crystal, space group, system, functional, remark, surface energy [J/m²]
CaMg3Zn2P4(0001) surface, P-3m1, -, r²SCAN, -, 0.71
AlSi3C3N(11-20) surface, P3m1, -, r²SCAN, -, 2.89
WReCo2B2, Pmn21, "(001) surface, no spin", r²SCAN, -, 3.58
Ba2Fe3O6(O2), C2, (0 0 1) surface plane, r2SCAN+U, -, 0.71
Fe2VAl, Fm-3m, "(210) surface, no spin", r²SCAN, -, 3.64
La2Th3(10-14) surface, R-3m, -, r2SCAN+rVV10, -, 1.16
LiTlGe7(3 1 1) surface, P-43m, -, r²SCAN, -, 0.70
Fe8Si(0001) surface, R-3, -, r²SCAN, -, 2.67
Mn4Al3Si5, P4mm, (101) surface, r²SCAN, -, 1.55
Mn2O3(2-1-16) surface, R-3, -, r2SCAN+U, -, 1.04
ε-NbN(10-11) surface, -, -, r²SCAN, -, 1.54
YAgOTe(0 0 1) surface, P4/nmm, -, r²SCAN, may be polar, 0.66
ZnGaAlAs2Se(11-20) surface, P3m1, -, r²SCAN, -, 0.67
CuFe2O2F4, P42/mnm, (101) surface, r2SCAN+rVV10, -, 1.02
In2BiSb(0 1 0) surface, Cmmm, -, r2SCAN+rVV10, perhaps lowered by a distortion, 0.37
LiFe2Ga4(2 0 1) surface, P4/mmm, -, r²SCAN, -, 1.23
Nb2Mn3Si(11-20) surface, P6_3/mmc, -, r²SCAN, -, 2.16
Li2MnGaN4(1 1 0) surface, I-4, NSP calculation, r²SCAN, -, 1.19
Zn3AuInO5(11-21) surface, P3m1, -, r²SCAN, may be polar, 1.27
Ruddlesden-Popper Ba2ZrO4(0 0 1) surface, I4/mmm, -, r²SCAN, -, 0.60
W4Tc(0001) surface, R-3m, -, r²SCAN, -, 3.45
BaHgSnTe4(0 1 0) surface, Ama2, -, r2SCAN+rVV10, perhaps lowered by a distortion, 0.41
TiMoN2(10-12) surface, P6_3/mmc, -, r²SCAN, -, 1.15
Cs2AgInCl6 double perovskite, Fm-3m, (111) surface, r²SCAN, -, 0.22
Be3N2, Ia-3, (111) surface, r²SCAN, -, 1.37
BiGaO3(2-1-11) surface, P3_1, -, r²SCAN, -, 0.90
CuH, P63mc, (21-30) surface, r²SCAN, -, 0.52
Co3Si(3 1 1) surface, Fm-3m, -, r²SCAN, -, 2.44
GdHf4Fe5(0 0 1) surface, P4/mmm, -, r²SCAN, -, 1.32
Rb3AgO(11-21) surface, P6_3/mmc, -, r²SCAN, -, 0.19
LaTiO2N(1 0 0) surface, Pna2_1, -, r²SCAN, -, 1.26
ZrTi3CrMn3Fe4(1 1 -1) surface, Pm, -, r²SCAN, -, 2.41